PBEsol run on Mo3Co3Al2 in R32 (remark: without LO-TO splitting) finished: highest optical phonon frequency at Γ = 337 1/cm
r2SCAN run on CrIr3 in Pm-3m, +1.5% (110) biaxial strain (remark: without LO-TO splitting) finished: highest optical phonon frequency at Γ = 203 1/cm
PET-OMat-S (machine-learned potential) run on La3AuGa2 in P4/mmm, (001)-plane biaxial strain: -2.25%, cell clamped out of plane (remark: without LO-TO splitting) finished: highest optical phonon frequency at Γ = 141 1/cm
r2SCAN run on InGa2BP4 in R3m, +0.5% (0001) biaxial strain (remark: without LO-TO splitting) finished: highest optical phonon frequency at Γ = 725 1/cm
PBE0 run on LaInSe2 in P21 (remark: without LO-TO splitting) finished: highest optical phonon frequency at Γ = 205 1/cm
r2SCAN run on HfTaNi4Si4 in Cmmm, at 20 GPa (remark: without LO-TO splitting) finished: highest optical phonon frequency at Γ = 622 1/cm
CHGNet 0.3.0 (machine-learned potential) run on D03 Fe3Ge (remark: without LO-TO splitting) finished: highest optical phonon frequency at Γ = 123 1/cm
PBEsol run on Ta3NbN2 in P3m1 (remark: without LO-TO splitting) finished: highest optical phonon frequency at Γ = 584 1/cm
PET-OMat-S (machine-learned potential) run on Cd4BeSeTe4 in R3m (remark: without LO-TO splitting) finished: highest optical phonon frequency at Γ = 453 1/cm
MACE-MPA-0 (machine-learned potential) run on Sc3Ir2Ni in Cmmm (remark: without LO-TO splitting) finished: highest optical phonon frequency at Γ = 255 1/cm
MACE-MPA-0 (machine-learned potential) run on Sc3GeSe2 in Immm (remark: without LO-TO splitting) finished: highest optical phonon frequency at Γ = 230 1/cm
PBEsol run on Ba3SiO in Imma, at 4.5 GPa (remark: without LO-TO splitting) finished: highest optical phonon frequency at Γ = 356 1/cm
r2SCAN run on Sc3SeS2 in Immm (remark: without LO-TO splitting) finished: highest optical phonon frequency at Γ = 326 1/cm
HSE06 run on LiIn2SbTe2 in I-4m2, -1.5% (110) biaxial strain (remark: without LO-TO splitting) finished: highest optical phonon frequency at Γ = 330 1/cm
BLYP run on cubic perovskite cesium cadmium chloride, +4.5% (001) biaxial strain (remark: without LO-TO splitting) finished: highest optical phonon frequency at Γ = 229 1/cm
PET-OMAD-S (machine-learned potential) run on SnCd5S2Te4 in Cm, on the lattice of SnGe5S2Te4 (remark: without LO-TO splitting) finished: highest optical phonon frequency at Γ = 187 1/cm
PBEsol run on Ti4ZrCu in P4/mmm (remark: without LO-TO splitting) finished: highest optical phonon frequency at Γ = 264 1/cm
rVV10 run on NaSnGaF6 in P3, lattice fixed to that of InSnGaF6 (remark: without LO-TO splitting) finished: highest optical phonon frequency at Γ = 473 1/cm
rev-vdW-DF2 run on LaAl2Ge2 in P-3m1 (remark: without LO-TO splitting) finished: highest optical phonon frequency at Γ = 274 1/cm
PET-OMAD-S (machine-learned potential) run on L12 Ni3Sn in Pm-3m (remark: without LO-TO splitting) finished: highest optical phonon frequency at Γ = 258 1/cm
MACE-MPA-0 (machine-learned potential) run on Ga2AlInP4 in Amm2 (remark: without LO-TO splitting) finished: highest optical phonon frequency at Γ = 386 1/cm
SevenNet-0 (machine-learned potential) run on K2AlH5 in P4/mmm (remark: without LO-TO splitting) finished: highest optical phonon frequency at Γ = 1490 1/cm
r2SCAN run on CsRb2Ir3S6 in Cm, -1% (001) biaxial strain (remark: without LO-TO splitting) finished: highest optical phonon frequency at Γ = 370 1/cm
PET-OMat-S (machine-learned potential) run on Pb2MgS3 in P-3m1 (remark: without LO-TO splitting) finished: highest optical phonon frequency at Γ = 262 1/cm